CdSO4 (Cmcm)
functional: r²SCAN
r2SCAN-BTE phonon thermal conductivity at 300 K, maximised over all directions: 2.73 W m⁻¹ K⁻¹

wurtzstannite Cu2ZnSnS4
functional: r²SCAN
r2SCAN-BTE phonon thermal conductivity at 300 K, maximised over all directions: 9.47 W m⁻¹ K⁻¹

K2PbIn2O6 (Cmcm), temperature: 300
functional: r²SCAN
r2SCAN-BTE phonon thermal conductivity at 300 K, maximised over all directions: 6.30 W m⁻¹ K⁻¹
κ_L (avg., isotopically pure, 300 K, r2SCAN-BTE): 4.94 W m⁻¹ K⁻¹
fractional four-phonon contribution to the inverse lifetime of heat-carrying phonons at 300 K from Boltzmann transport theory at the r2SCAN level: 6.7 %
phonon mean free path at which the normalized cumulative κ_L reaches 0.5 (BTE with r2SCAN, T = 300 K): 36.0 nm
κ_L along a at 300 K (BTE, r2SCAN): 6.23 W m⁻¹ K⁻¹
phonon thermal conductivity along b at 300 K from r²SCAN Boltzmann transport calculations: 6.30 W m⁻¹ K⁻¹

CuGaSeS (Cc), temperature: 300
functional: r²SCAN
r2SCAN-BTE phonon thermal conductivity at 300 K, maximised over all directions: 8.60 W m⁻¹ K⁻¹
κ_L (avg., isotopically pure, 300 K, r2SCAN-BTE): 7.79 W m⁻¹ K⁻¹
fractional four-phonon contribution to the inverse lifetime of heat-carrying phonons at 300 K from Boltzmann transport theory at the r2SCAN level: 11.0 %
phonon mean free path at which the normalized cumulative κ_L reaches 0.5 (BTE with r2SCAN, T = 300 K): 167.3 nm
κ_L along a at 300 K (BTE, r2SCAN): 7.79 W m⁻¹ K⁻¹
phonon thermal conductivity along b at 300 K from r²SCAN Boltzmann transport calculations: 6.95 W m⁻¹ K⁻¹